First-principles data

4H-SiC (space group P63mc), C on Si's site next to Cl on C's site, on the hexagonal site of C and the quasi-cubic site of Si, net spin 0 μB at charge +1 and 1 μB at charge 0; DD-r²SCAN (remark: such values missed their lab check); relaxation energy (charge +1, from the geometry of charge 0) 0.79 eV; Huang Rhys factor (charge +1, from the geometry of charge 0) 14; effective phonon energy (charge +1, along the +1/0 configuration coordinate) 52 meV; relaxation energy (charge 0, from the geometry of charge +1) 0.64 eV; Huang Rhys factor (charge 0, from the geometry of charge +1) 12; effective phonon energy (charge 0, along the +1/0 configuration coordinate) 48 meV
acetylacetone (enol) adsorbed on bare amorphous HfO2, coverage 0.84 per nm², intact; rev-vdW-DF2//r²SCAN+rVV10 (remark: not checked against measurements; one small patch, and a learned potential made the glass; at best metastable, as a reacted form is lower in r2SCAN+rVV10); adsorption energy (negative if bound) -1.97 eV
reaction Ir(MeCp)(cod)* → Ir(MeCp)* + cod* on Ir(211) precovered with 7.7 NH per nm², 1.82 nm² cell, cod: 1,5-cyclooctadiene; harmonic transition-state theory on r²SCAN+rVV10//rev-vdW-DF2 (remark: the same calculation in rev-vdW-DF2 missed its lab check on clean surfaces' barriers; DFT didn't follow the whole path; may be too fast, as any rise to the separated fragments isn't counted); log10 of the forward rate constant in s⁻¹ (200 °C) -2.7; log10 of the forward rate constant in s⁻¹ (300 °C) 0.2; log10 of the forward rate constant in s⁻¹ (400 °C) 2.2; log10 of the reaction probability per collision from the gas (300 °C, if the layer doesn't block it) -7.0
Si(110), with one H on each top Si atom, etch step (*Si)(*SiH)2SiH + H2O(g) + NH3(g) → (*Si)(*SiH)2Si(OH) + H2(g) + NH3(g) (H2O replacing H, with NH3 as the proton's relay), 1.25 nm² cell; RPBE//r²SCAN+rVV10 (remark: r2SCAN+rVV10 missed its lab check on barriers); activation barrier (from the adsorbed state) 1.34 eV; transition-state energy (relative to the separated reactants) 1.21 eV; reverse barrier (from the adsorbed products) 1.59 eV
amorphous gallium zinc oxide with an atomic Ga:Zn ratio of 1:2, O atom (bonded to 1 Ga and 2 Zn; to 1 Ga and 3 Zn without the defect; 2.75 Å from the defect) at interstitial H (charge -1; as H on metal; nearest metals Zn at 1.6 Å, Zn at 1.8 Å, Ga at 3.2 Å, Ga at 3.4 Å and Zn at 3.5 Å); DFT (r2SCAN) (remark: not checked against measurements; a learned potential made the glass; usually not the lowest form at this charge; includes a lasting rearrangement of the glass; without the cell's charged background, about 0.2 eV higher per unit of positive charge; with the core hole its sign may differ); initial-state O 1s binding-energy shift (relative to its element's mean in the defect-free film) -0.49 eV; initial-state O 1s binding-energy shift (relative to the same atom without the defect) -0.50 eV
near-interface Si dangling bond with three Si back-bonds at HfO$_2$/Si(001), 0.7 Å into the Si from interface 2, the lower (001) face of Si against HfO2, total charge 0, reaction: Si-H + HF → Si-F + H2; hybrid DFT (HSE06) (remark: one path at one site in one model; not checked against measurements); energy of the initial state relative to the neutral passivated site alone and HF in the gas -0.40 eV; energy of the transition state relative to the neutral passivated site alone and HF in the gas 1.18 eV; energy of the final state relative to the neutral passivated site alone and HF in the gas -1.07 eV; reaction energy from separated reactants to separated products -1.19 eV
Si–Si bond breaking by F⁻ attack on Si(SiH$_3$)F$_2$-SiH$_3$ in water (cluster model for Si), 6 further explicit waters, etchant at 1 mol/L, associative path; ωB97M-V/SMD//B3LYP-D4 (remark: this method missed its lab check); Gibbs energy barrier at 25 °C (largest rise from the reactants or any minimum reached first, even off the path) 60.9 kJ/mol; log10 of the Eyring rate per bond in s⁻¹ (25 °C, 1 mol/L of etchant) 2.1; log10 of the second-order Eyring rate constant per bond in L mol⁻¹ s⁻¹ (25 °C, dilute limit) 5.2
Al(CH$_3$CH(CH$_2$)CH$_3$)2Cl* → Al(CH$_3$CH(CH$_2$)CH$_3$)Cl* + CH$_3$CH(CH$_2$)CH$_3$* on the Al/Ru-terminated RuAl(110) surface; rev-vdW-DF2; Al-C distance in the transition state (breaking bond) 2.38 Å; magnitude of the transition state's imaginary frequency (rigid slab) 84 cm-1; net Bader charge on the adsorbate in the transition state 0.14 e; zero-point correction to the forward barrier -0.02 eV
amorphous SiOₓ with x = 1.75 (modelled as Si40O70), reaction Si-O + HBr → Si-Br + H-O of one molecule with one Si-O bond, at one 1.62 Å bond picked as typical, with the attacked Si bonded to 4 O, and the leaving O to 2 Si at an angle of 127° to the bond; PBE0-D3(BJ) on r²SCAN+rVV10 geometries (remark: barely checked against measurements; the glass is a bond-switching model; probably about 0.2 eV too low, to judge by coupled cluster on molecules; the attacked bond doesn't fully break); transition-state energy (relative to the free gas and the empty glass) 1.64 eV; activation barrier (from the molecule's lowest state beside the bond) 1.81 eV
the gas-phase protolysis RhCl3 + CH3C(O)OH → Rh(CH3C(O)O)Cl2 + HCl; ωB97X-D3(BJ); Rh-O distance (new bond in the first product) 2.06 Å; Rh-O Mayer bond order (new bond in the first product) 1.04; Hirshfeld charge on the Rh in the first product 0.54 e; H-Cl distance (new bond in the second product) 1.28 Å; H-Cl Mayer bond order (new bond in the second product) 0.99
a-In-Si-O (In:Si = 5:1) containing an H_i defect, charge -1, as a hydroxyl whose O is bonded to In at 2.16 Å, In at 2.24 Å, In at 2.41 Å, with the next O 1.75 Å from H; DFT (r2SCAN) (remark: a learned potential made the glass; this method's wavenumbers just missed their lab check); harmonic O-H stretch wavenumber 3218 cm-1; O-H bond length 0.989 Å; Bader charge of H 0.60 e
β-Si$_3$N$_4$(0001) terminated with 6.0 NH$_2$/nm² and 6.0 NH/nm², etch step (*N)2SiF2 + HF(g) + HF(g) → (*N)SiF3 + *NH + HF(g) (HF breaking the Si-N back bond, with a second HF as the proton's relay; once the site has reacted with 1 HF; the site also has a dative bond to *NH2), 1.50 nm² cell; RPBE//r²SCAN+rVV10 (remark: not checked against measurements; a better way to the gas may need less); desorption energy of the gaseous product 0.24 eV